DFT results

HSE06 hybrid DFT predicts that Ba₄Pd₂SnO₈ in Immm, orthorhombic has a theoretical lowest direct bandgap of 2.10 eV, a theoretical electronic band gap E_g with SOC included of 1.57 eV, a ρ of 6.96 g/cm^3 and an energy relative to the most stable decomposition products of 44 meV/atom. r2SCAN meta-GGA predicts that the (211) surface of BaMg4Si2 in P42/mnm has a work function Φ of 3.35 eV.